Computed values

| formula | case | functional | remark | Ru 3d5/2 BE shift from the substrate signal [eV] | initial-state component of the Ru 3d5/2 binding energy shift with respect to the substrate line [eV] | ΔBE_final(Ru 3d5/2) vs. substrate peak [eV] |
|---|---|---|---|---|---|---|
| bare RuAl(110) | surface Ru atom (bonded to 6 Al and 4 Ru, and to C and Si of the adsorbate; 0.2 Å above the adsorbate-free surface's top heavy atom) beside reacted SiMe3Cl (split into C2H6Si (on Ru), CH3 (on Ru) and Cl (on Al and Ru)), coverage 1.00 per nm² | r²SCAN ΔSCF on r²SCAN+rVV10 geometries | its lab check passed, but had no case like this; other products may be lower | 0.46 | 0.42 | 0.04 |